Calculated properties

## Ba3AsN (C2/m)
r2SCAN+rVV10 results
remark: has imaginary modes; without LO-TO splitting
top zone-centre optical mode: 465 1/cm

## orthorhombic TlCdZrF<sub>7</sub> (Cmcm)
r2SCAN meta-GGA results
remark: has imaginary modes; without LO-TO splitting
top zone-centre optical mode: 590 1/cm

## cubic Sr<sub>2</sub>BiScO<sub>6</sub> (Fm-3m)
r2SCAN meta-GGA results
remark: has imaginary modes; without LO-TO splitting
top zone-centre optical mode: 781 1/cm

## rhombohedral MnAlCr<sub>2</sub>Se<sub>6</sub> (R3)
r2SCAN meta-GGA results
remark: without LO-TO splitting
top zone-centre optical mode: 274 1/cm

## Sr2YAlTe5 (Cmc21)
r2SCAN+rVV10 results
remark: without LO-TO splitting
top zone-centre optical mode: 363 1/cm

## NaMo2O2Cl6 (C2/m)
r2SCAN+U+rVV10 results
remark: without LO-TO splitting
top zone-centre optical mode: 499 1/cm

## triclinic ferrous pyrophosphate (P-1)
PBEsol+U results
remark: without LO-TO splitting
top zone-centre optical mode: 1083 1/cm

## tetragonal Rb<sub>2</sub>KCrF<sub>6</sub> (I4/m)
r2SCAN+U results
remark: without LO-TO splitting
top zone-centre optical mode: 579 1/cm

## orthorhombic MgCo<sub>2</sub>Mn<sub>2</sub>O<sub>8</sub> (Imm2)
r2SCAN+U results
remark: without LO-TO splitting
top zone-centre optical mode: 713 1/cm

## VN (I41md)
r2SCAN meta-GGA results
remark: without LO-TO splitting
top zone-centre optical mode: 687 1/cm

## tetragonal terbium oxytelluride (I4/mmm)
r2SCAN meta-GGA results
remark: without LO-TO splitting
top zone-centre optical mode: 520 1/cm

## orthorhombic MgVO<sub>3</sub> (Pnma)
r2SCAN+U results
remark: without LO-TO splitting
top zone-centre optical mode: 759 1/cm

## X2-erbium monosilicate (C2/c)
r2SCAN meta-GGA results
remark: without LO-TO splitting
top zone-centre optical mode: 1003 1/cm

## monoclinic tin(II) hydrogen phosphate (P2<sub>1</sub>/c)
r2SCAN+rVV10 results
remark: without LO-TO splitting
top zone-centre optical mode: 2957 1/cm

## orthorhombic Ba<sub>2</sub>TaO<sub>3</sub>N (Cmcm)
r2SCAN meta-GGA results
remark: has imaginary modes; without LO-TO splitting
top zone-centre optical mode: 929 1/cm

## orthorhombic cobalt diselenide (Pnnm)
r2SCAN meta-GGA results
remark: without LO-TO splitting
top zone-centre optical mode: 248 1/cm

## orthorhombic bismuth dioxide (Pmc2<sub>1</sub>)
r2SCAN meta-GGA results
remark: without LO-TO splitting
top zone-centre optical mode: 634 1/cm

## Nd2MgIrO6 (P21/c)
r2SCAN meta-GGA results
remark: without LO-TO splitting
top zone-centre optical mode: 693 1/cm

## rhombohedral Ba<sub>7</sub>Pt(BO<sub>3</sub>)<sub>6</sub> (R-3)
r2SCAN meta-GGA results
remark: without LO-TO splitting
top zone-centre optical mode: 1323 1/cm

## orthorhombic LaMg<sub>2</sub>Ni (Cmcm)
r2SCAN meta-GGA results
remark: without LO-TO splitting
top zone-centre optical mode: 263 1/cm

## tetragonal Cs<sub>4</sub>K<sub>2</sub>CuSi<sub>2</sub>O<sub>8</sub> (P4<sub>2</sub>/mnm)
r2SCAN meta-GGA results
remark: without LO-TO splitting
top zone-centre optical mode: 952 1/cm

## monoclinic CaV(PO<sub>4</sub>)<sub>2</sub> (C2/m)
r2SCAN+U results
remark: without LO-TO splitting
top zone-centre optical mode: 1199 1/cm

## orthorhombic SrEr<sub>2</sub>S<sub>4</sub> (Pnma)
r2SCAN meta-GGA results
remark: without LO-TO splitting
top zone-centre optical mode: 350 1/cm

## CuSc5S8 (F-43m)
r2SCAN meta-GGA results
remark: without LO-TO splitting
top zone-centre optical mode: 380 1/cm